DFT results

crystal, symmetry, system, functional, remark, highest zone-center phonon [cm⁻¹]
Heusler ZrRu2Sn, -, "+1% biaxial strain in the (001) plane, other dimensions held", DFT-PBEsol, without LO-TO splitting, 208
tetragonal Y2AsBi, "P4/nmm, #129", -, DFT-r2SCAN, without LO-TO splitting, 258
tetragonal BaAg2P2, "I4/mmm, #139", on the lattice of BaCu2P2, DFT-PBEsol, without LO-TO splitting, 247
orthorhombic Ca4OS3, "Pmn21, #31", +2.4% shear strain between [100] and [010], DFT-r2SCAN, without LO-TO splitting, 380
tetragonal Cr6ZnSi, "P4/mmm, #123", -, DFT-PBEsol, doubtful; without LO-TO splitting, 376
tetragonal Sr3Sc2O5Te, "P4/mmm, #123", -, DFT-PBEsol, without LO-TO splitting, 739
monoclinic Ir4Mg4AlB, "C2/m, #12", -, PET-OMAD-S (machine-learned potential), without LO-TO splitting, 684
orthorhombic W2TaMo3, "Cmm2, #35", -, DFT-PBEsol, without LO-TO splitting, 252